HfCoNiSi3 [R3m], biaxial ε_∥ = +0.5%, (0001) plane by SCAN -> density of states within about 0.2 eV of the Fermi level 0.327 states/eV per atom
AuSnAs [P3m1] by r2SCAN -> density of states within about 0.2 eV of the Fermi level 0.460 states/eV per atom, mean Fermi velocity 9.506 10⁵ m/s
V2Co3 [I4/mmm] by PBEsol+SOC -> density of states within about 0.2 eV of the Fermi level 1.015 states/eV per atom, largest spin moment on one atom 1.179 μB, largest orbital moment on one atom, in size 0.053 μB
Zr4SiC2Sb [P-6m2] by HSE06 -> density of states within about 0.2 eV of the Fermi level 0.390 states/eV per atom
YNi3Zn2 [P6/mmm], at the lattice parameters of YNi3Cu2 by r2SCAN -> density of states within about 0.2 eV of the Fermi level 0.515 states/eV per atom, largest spin moment on one atom 0.000 μB
Y2BiO2 [I4/mmm] by WC -> density of states within about 0.2 eV of the Fermi level 0.121 states/eV per atom
AgCuSi [P-6m2] by r2SCAN-L -> density of states within about 0.2 eV of the Fermi level 0.308 states/eV per atom, mean Fermi velocity 8.020 10⁵ m/s
YSc3Zn4 [P4/mmm] by PBEsol -> density of states within about 0.2 eV of the Fermi level 1.020 states/eV per atom, shear modulus (Hill average) 42.79 GPa, Young's modulus (Hill average) 108.7 GPa, elastic constant C11 150.1 GPa, elastic constant C12 22.00 GPa, elastic constant C13 62.63 GPa
CaAuSb [P63mc], +2.4% uniaxial strain along [1-100] by optB86b-vdW -> density of states within about 0.2 eV of the Fermi level 0.073 states/eV per atom
Ag2Zn3Al3 [R32] by r2SCAN+SOC (remark: doubtful) -> density of states within about 0.2 eV of the Fermi level 0.174 states/eV per atom
Ni2Ag3 [R-3m] by rev-vdW-DF2 -> density of states within about 0.2 eV of the Fermi level 0.819 states/eV per atom, spin polarisation near the Fermi level -29.38 %, largest spin moment on one atom 0.202 μB
LuHI [R-3m] by r2SCAN+D3(BJ) (remark: doubtful: the average over energy may be far from the value at the Fermi level itself, and can even change the other way) -> density of states within about 0.2 eV of the Fermi level 0.201 states/eV per atom
TiZrInGa [P4mm] by TPSS -> density of states within about 0.2 eV of the Fermi level 0.727 states/eV per atom, mean Fermi velocity 3.497 10⁵ m/s
Pt2Pd [I4/mmm] by HSE06 -> density of states within about 0.2 eV of the Fermi level 1.196 states/eV per atom, mean Fermi velocity 4.773 10⁵ m/s
NbAg4 [I4/m] by r2SCAN -> density of states within about 0.2 eV of the Fermi level 0.908 states/eV per atom
Ra2ZnSO6 [Fm-3m] by PBEsol -> density of states within about 0.2 eV of the Fermi level 0.453 states/eV per atom